First-principles data

Compound; Space group; Case; Theory; Remark; Result
Ti2Fe2Rh2SiAl; P-4m2; -; HSE03; -; calculated band gap 0.0 eV
Ta2VFe3; R-3m; -; PBEsol; doubtful; "magnetocrystalline anisotropy energy (positive for an easy axis) 0.195 meV atom⁻¹; uniaxial magnetocrystalline anisotropy constant Ku (positive for easy axis) 2.424 MJ/m³"
TaNiSi2; Cmcm; -; PBEsol; doubtful: it relaxed to a cell whose proportions differ from the given one's by over 8%; K0 186 GPa
Sc5CoGa4; P4/mmm; under biaxial strain of -2% in the (001) plane; LDA (VWN); -; "DOS within ~0.2 eV of EF 0.502 states/eV per atom; DOS spin polarization near EF -2.06 %; largest local magnetic moment (spin contribution) 0.622 μ_B"
HfZrB; P2/m; -; v2-sregTM; -; calculated band gap 0.0 eV
SrMoNO2; P4/mmm; -; r2SCAN; -; formation energy per atom -2.1 eV per atom
Co2AlGa2; P-3m1; -; r2SCAN; -; K0 155 GPa
SnC2N4; Pn-3m; -; B1WC; -; calculated band gap 5.2 eV
Sr2Mn4GaSi3; Amm2; -; PBEsol; -; formation energy per atom -0.3 eV per atom
RbCuMnTe2; I-4m2; uniaxially strained by -2.4% along [001]; HSE12s; -; largest local magnetic moment (spin contribution) 4.540 μ_B
ScZr8; P6/mmm; -; PBEsol; -; K0 97 GPa
Cd2SeTe; Pmmn; -; rSCAN; doubtful: it includes the strain energy of another functional's geometry; formation energy per atom -0.5 eV per atom
Al2SiO; I-42d; -; HSE06; -; calculated band gap 0.0 eV
monoclinic AlNbO4; C2/m; -; DD-PBE0; -; calculated band gap 6.1 eV
PbGe3; P-4m2; under biaxial strain of +1% in the (110) plane; MS2; -; "DOS within ~0.2 eV of EF 0.090 states/eV per atom; E(ε) − E(0) 1.424 meV atom⁻¹; mean in-plane normal stress in the tension-positive convention 0.838 GPa"
Mn2SiGe; P21; -; PBEsol; -; "DOS within ~0.2 eV of EF 0.684 states/eV per atom; DOS spin polarization near EF -42.66 %; Voigt–Reuss–Hill shear modulus 134.5 GPa; VRH-averaged elastic modulus E 331.7 GPa; largest local magnetic moment (spin contribution) 1.092 μ_B; Poisson's ratio (Hill) 0.233"
Hf2Al2C3; C2/m; -; r2SCAN; -; formation energy per atom -0.5 eV per atom
D019 WCo3; P63/mmc; (0001) in-plane biaxial strain of +2.4%, no out-of-plane cell relaxation; HSE06; -; net magnetic moment μ 1.0 μB/atom
ZrCoAs; P4/nmm; -; HSE06; -; formation energy per atom -0.1 eV per atom
Cs2NaFeI6; P-3m1; -; r2SCAN; -; "volumetric mass density 4.237 g cm⁻³; mean nearest-neighbour distance 3.095 Å; a-axis length 8.242 Å; c lattice constant 7.369 Å; average nearest-neighbor distance at the 6-coordinate Fe site 2.819 Å"
antifluorite Rb2O; -; at 1 GPa; HSE06; -; calculated band gap 2.8 eV
CdPb4Te5; I4/mmm; -; MACE-MPA-0 (machine-learned potential); -; min. optical phonon freq. at Γ (imag. as negative) -51.25 cm^-1
Na2ZnSiSe4; I-4; at 6 GPa; TASK; -; calculated band gap 3.8 eV
Mo5Al2C3; R-3m; -; PBEsol; -; formation energy per atom -0.1 eV per atom